Q: What does rev-vdW-DF2//r2SCAN+rVV10 give for the reaction [C6H6N]* + Hf(OiPr)4 → OiPr* + [C6H6N]Hf(OiPr)3 (Hf(OiPr)4 = tetraisopropoxohafnium) at a full inhibitor layer of aniline (bound by aniline + OH* → C6H6N* + H2O; 4.2 per nm²), less one molecule per cell, on amorphous HfO$_2$ film surface with an areal OH density of 6.7/nm² (cell footprint 1.19 nm²) (remark: not checked against measurements; crowded by its periodic images; from a constrained structure, not a true saddle; one patch of a glass that a learned potential made)?
A: The E$_a$ from the adsorbed state is 0.77 eV.